Simulation summary

Si–O bond cleavage in Si(OH)<sub>2</sub>F-OSi(OH)<sub>3</sub> (a cluster model of SiO<sub>2</sub>) by F⁻ in aqueous solution, 1 additional explicit water molecule(s), etchant 1 mol/L, associative pathway
functional: DLPNO-CCSD(T)/CBS//B3LYP-D4 plus ωB97M-V/SMD solvation
remark: this method missed its lab check; the change with temperature is unreliable; with so few waters the barrier may be far off
log10 of the per-bond transition state theory rate in s⁻¹ at 80 °C in 1 M etchant: 3.2

the aqueous cleavage of the Al-O bond of AlF2(H2O)-OAl(OH)2(H2O) (a cluster model of Al2O3) by HF with H3O⁺, 3 further explicit waters, etchant at 1 mol/L, its parts already together, a path on which the metal first binds the new group
functional: ωB97M-V/C-PCM//B3LYP-D4
remark: this method missed its lab check; the change with temperature is unreliable; the metal has fewer neighbors than in many solids, so may react far more easily than its film; the metal may hold too few waters; ωB97M-V's barriers on metals are below measured ones; forms with a further bridge, which can be much lower, were left out
log10 of the Eyring rate constant per bond (s⁻¹) at 80 °C and 1 M preassociated etchant: 6.3

the aqueous cleavage of the W-N bond of WO2(OH)-NHWO2OH (a cluster model of the oxidised surface of a nitride of W) by H2O2 (keeping its O-O bond), 3 further explicit waters, etchant at 1 mol/L, a path on which the metal first binds the new group
functional: PBE0-D3(BJ)/SMD//B3LYP-D4
remark: this method missed its lab check; the change with temperature is unreliable; the metal has fewer neighbors than in many solids, so may react far more easily than its film; the metal may hold too few waters; ωB97M-V's barriers on metals are below measured ones; forms with a further bridge, which can be much lower, were left out
log10 of the per-bond transition state theory rate in s⁻¹ at 80 °C in 1 M etchant: 9.0

the aqueous cleavage of the Ge-Si bond of GeH(SiH3)2-SiH3 (a cluster model of SiGe) by OH⁻ with N(CH3)4⁺, 3 further explicit waters, etchant at 1 mol/L, its parts already together, direct path with no adduct
functional: LC-ωPBE-D3(BJ)/SMD//B3LYP-D4
remark: this method missed its lab check; the change with temperature is unreliable; ωB97M-V's barriers for Ge and SiGe are far above those from measured etch rates
log10 of the Eyring rate constant per bond (s⁻¹) at 80 °C and 1 M preassociated etchant: -7.6

aqueous cleavage of the Si-O bond of Si(C(CH3)3)(CH3)2-OSiH3 (a cluster model of a silylated oxide or low-k film) by HF with H3O⁺, with 3 extra waters treated explicitly, 1 mol L⁻¹ preassembled etchant, direct pathway involving no adduct
functional: PBE0-D3(BJ)/SMD//B3LYP-D4
remark: this method missed its lab check; the change with temperature is unreliable
log10 of the Eyring rate constant per bond (s⁻¹) at 80 °C and 1 M preassociated etchant: -5.2

Mo-O bond breaking by HF<sub>2</sub>⁻(aq) in MoO<sub>3</sub> modeled as a MoO<sub>2</sub>(OH)-OMoO<sub>2</sub>OH cluster, extra explicit waters: 2, etchant: 1 M, path: new group binds to the metal first
functional: r2SCAN-D4/SMD//B3LYP-D4
remark: this method missed its lab check; the change with temperature is unreliable; the metal has fewer neighbors than in many solids, so may react far more easily than its film; the metal may hold too few waters; ωB97M-V's barriers on metals are below measured ones; forms with a further bridge, which can be much lower, were left out
log10 of the per-bond transition state theory rate in s⁻¹ at 80 °C in 1 M etchant: 8.6

Si–Ge bond cleavage in SiH<sub>2</sub>(GeH<sub>3</sub>)-GeH<sub>3</sub> (a cluster model of SiGe) by HF in aqueous solution, associative pathway, 4 additional explicit waters, etchant concentration 1 mol/L
functional: r2SCAN-D4/SMD//B3LYP-D4
remark: this method missed its lab check; the change with temperature is unreliable; a structure keeps a stray imaginary mode; ωB97M-V's barriers for Ge and SiGe are far above those from measured etch rates
log10 of the per-bond transition state theory rate in s⁻¹ at 80 °C in 1 M etchant: -2.5

cleavage of the Si–C bond in SiF<sub>3</sub>-CH<sub>2</sub>SiH<sub>3</sub> (model cluster for SiC or SiCO) by aqueous NH<sub>2</sub>O⁻, associative pathway, 3 additional explicit waters, etchant concentration 1 mol/L
functional: PBE0-D3(BJ)/SMD//B3LYP-D4
remark: this method missed its lab check; the change with temperature is unreliable
log10 of the per-bond transition state theory rate in s⁻¹ at 80 °C in 1 M etchant: -7.6